Calculated properties

Formula	Space group	System	Functional	Remark	Result
reactant complex of the gas-phase reaction Mo(N(CH3)2)4 + Si(OH)(NH2)3 → Mo(OSi(NH2)3)(N(CH3)2)3 + HN(CH3)2	-	singlet; second reactant: a molecular model of a silanol on nitride; surface modeled: silicon nitride	ωB97X-D3(BJ)	spin-contaminated	molar entropy at 298 K and 1 bar referenced to the isolated reactants -170.1 J/(mol K); Hirshfeld partial charge summed over the first reactant's atoms 0.08 e
4H-SiC	P63mc	B on C's site next to Cl on C's site, 4H polytype, charge -1, spin 1/2, on the hexagonal site of C and the quasi-cubic site of C, about C1 symmetry, nucleus: B with 4 Si at 1.86 to 1.93 Å, part of the defect, 5.34 Å from the atom with the most spin	DD-PBE0 on HSE06 geometries	-	isotropic hyperfine parameter a for ¹¹B 0.01 MHz; A_dip(¹¹B) (A∥ = A_iso + 2A_dip) 0.22 MHz; ¹¹B nuclear quadrupole coupling eQV_zz/h -0.38 MHz; spin-up minus spin-down electron count in the atom's Voronoi cell 0.002 electrons
the reaction O2* → 2 O* on Si-terminated HfSi(210) (axes b < c < a)	-	-	rev-vdW-DF2	this method missed its lab check; it probably has a faster way to split; the saddle is mainly another motion than the bond's breaking	barrier height from the adsorbed reactant to the transition state 0.07 eV; transition-state energy relative to the gas-phase reactant -2.79 eV
Cl-covered monoclinic HfO2(-111), 9.2 Cl atoms/nm²	-	ligand transfer Cl* + H(Me2amd) → Me2amd* + HCl (Me2amd = N,N'-dimethylacetamidinate), which hands Me2amd to a top Hf atom (originally bonded to 4 O and 3 Cl), cell area 1.31 nm²	rev-vdW-DF2//r²SCAN+rVV10	not checked against measurements; a far lower form of the product probably exists; a surface atom is also pulled from its site; includes a rearrangement after desorption; includes the strain of a crowded layer; the product has a lower form	product desorption energy -0.11 eV
zinc blende gallium monophosphide	#216	zinc–zinc defect pair (Zn_Ga–Zn_Ga), charge -1, spin 1/2, about C2v symmetry, nucleus: Ga with 4 P at 2.32 to 2.37 Å, 2.32 Å from the atom with the most spin, mean of 2 alike	PBEsol on HSE06 geometries	probably depends on the cell's size	spin-up minus spin-down electron count in the atom's Voronoi cell 0.002 electrons
α-cristobalite SiO2(101) surface with 4.9 single silanol groups per nm²	-	surface O atom (bonded to H and Si, and to Ga of the adsorbate; level with the adsorbate-free surface's top heavy atom) beside the adsorbed product of the step O-Ga(NMe2)2* + H → O-Ga(NMe2)* + HNMe2 (earlier: Ga(NMe2)3 monomer binds at O-H and loses NMe2 as HNMe2), adsorption density 0.61 nm⁻²	PBEsol ΔSCF on r²SCAN+rVV10 geometries	its lab check passed, but had no case like this; the product may have lower forms	O 1s core-level binding energy (CLBE, from the surface's pre-adsorption vacuum level, aligned to one measured peak) 539.24 eV; ΔBE(O 1s) vs. the substrate peak 1.30 eV
the reaction AlH(CH3)2Cl* → AlH(CH3)2* + Cl* on Al/Cu-terminated θ-CuAl2(101)	-	-	harmonic transition-state theory on optB88-vdW//rev-vdW-DF2	the same calculation in rev-vdW-DF2 missed its lab check on barriers; a bond is so stretched that an adsorbate may be little more than its pieces	log10 kf(200 °C) in s⁻¹ 9.8; log10 kf(300 °C) in s⁻¹ 10.3; log10 kf(400 °C) in s⁻¹ 10.7
cubic aluminium arsenide	-	oxygen atom occupying an arsenic lattice site, spin-polarized, total moment 0 μB at charge state +1 and 1 μB at charge state 0	DD-r²SCAN	-	(+/0) defect level above the top of the valence band 1.48 eV; (+/0) defect level below the bottom of the conduction band 0.87 eV